Computed values

Ti2Nb6C4AsP3 (Cm) was studied in SevenNet-0 (machine-learned potential) (remark: without LO-TO splitting), where its top zone-centre optical mode equals 512 cm^-1.
Within EAM (force field), Ta₃Pt₂ (No. 139) (remark: doubtful: it relaxed to a cell whose proportions differ from the given one's by over 8%; without LO-TO splitting) is found to have a top zone-centre optical mode of 142 cm^-1.
V₅Fe (No. 65) was studied in PET-OMat-S (machine-learned potential) (remark: without LO-TO splitting), where its top zone-centre optical mode equals 305 cm^-1.
Ce₂TiO₆ (No. 164) was studied in MACE-MPA-0 (machine-learned potential) (remark: without LO-TO splitting), where its top zone-centre optical mode equals 556 cm^-1.
Within GGA-PBEsol, ScTiCu (No. 65) (remark: without LO-TO splitting) is found to have a top zone-centre optical mode of 256 cm^-1.
Within GGA-PBEsol, Tl2SCl4Br2 (I4/mmm) (remark: without LO-TO splitting) is found to have a top zone-centre optical mode of 335 cm^-1.
In₂AlSb₃ (No. 44) was studied in PET-OMat-S+D3(BJ) (machine-learned potential) (remark: without LO-TO splitting), where its top zone-centre optical mode equals 300 cm^-1.
Within GGA-PBEsol, VCr₇ (No. 123) (remark: without LO-TO splitting) is found to have a top zone-centre optical mode of 355 cm^-1.
Within MACE-MPA-0 (machine-learned potential), Zr2CdN (Cmcm) (remark: without LO-TO splitting) is found to have a top zone-centre optical mode of 463 cm^-1.
C10H18Br2N4S2Sn (P-1) (at 0.5 GPa) was studied in r2SCAN+D3(BJ) (remark: without LO-TO splitting), where its top zone-centre optical mode equals 3438 cm^-1.
VNi (No. 141) was studied in SevenNet-0 (machine-learned potential) (remark: without LO-TO splitting), where its top zone-centre optical mode equals 202 cm^-1.
Within GGA-PBEsol, ordered Ge₁.₅Si₁.₅N₄ (No. 146) (ε_biax = +1.5% in the (0001) plane, all other strains zero) (remark: without LO-TO splitting) is found to have a top zone-centre optical mode of 871 cm^-1.
KNa₂Bi (No. 59) was studied in PET-MAD-S 1.6 (machine-learned potential) (remark: without LO-TO splitting), where its top zone-centre optical mode equals 181 cm^-1.
Within PET-OMAD-S (machine-learned potential), Sn2Mg2SeTe3 (R-3m) (remark: without LO-TO splitting) is found to have a top zone-centre optical mode of 254 cm^-1.
Cd2Zn3S2Te3 (R3m) was studied in Stillinger-Weber (force field) (remark: without LO-TO splitting), where its top zone-centre optical mode equals 416 cm^-1.
Within MACE-MPA-0 (machine-learned potential), Ta₄VC₄ (No. 87) (remark: without LO-TO splitting) is found to have a top zone-centre optical mode of 693 cm^-1.